1. GaSiSe (R-3m): r2SCAN+rVV10 nearest-neighbour Si–Si distance 2.33 Å, NN Ga–Si separation 2.39 Å, NN Ga–Se separation 2.47 Å
2. orthorhombic K3MoO(SH)S3 (Pmn21): r2SCAN+rVV10 centroid of the K-projected phonon DOS 114 cm^-1, centroid of the Mo-projected phonon DOS 246 cm^-1, centroid of the O-projected phonon DOS 423 cm^-1, centroid of the H-projected phonon DOS 1114 cm^-1, centroid of the S-projected phonon DOS 204 cm^-1